beta-trisilicon tetranitride, iridium interstitial defect (Ir_i), total spin moment of 1 μB in the 0 charge state and 0 μB in the -1 charge state / r²SCAN + one-dimensional multiphonon theory with HSE06 coupling (remark: the carrier changes its orbital on the way; from an extrapolated curve; other routes probably dominate; such values missed their lab check badly, and real capture can be far faster) / direct multiphonon capture cross-section at 300 K (hole capture at charge -1) 6.2e-17 cm²
wurtzite GaN (P63mc), Nb on Ga's site, net spin 1 μB at charge +1 and 2 μB at charge 0 / DD-r²SCAN + one-dimensional multiphonon theory with HSE06 coupling (remark: other routes probably dominate; such values missed their lab check badly, and real capture can be far faster) / direct multiphonon capture cross-section at 300 K (electron capture at charge +1) 3.7e-16 cm²